| Compound | Symmetry | Case | Theory | Remark | Result |
|---|---|---|---|---|---|
| Sr3SeTe2 | P-3m1 | - | r²SCAN | - | elastic modulus C13 25.72 GPa; elastic modulus C33 62.01 GPa; elastic modulus C44 31.51 GPa; Poisson's ratio (Voigt–Reuss–Hill average) 0.234; vL (polycrystal) 3.884 km s⁻¹; isotropic aggregate VS 2.289 km s⁻¹ |
| ZrSi2C3 | Imm2 | -3.6% biaxial strain in the (100) plane | r²SCAN | without LO-TO splitting | top zone-centre optical mode 864 1/cm |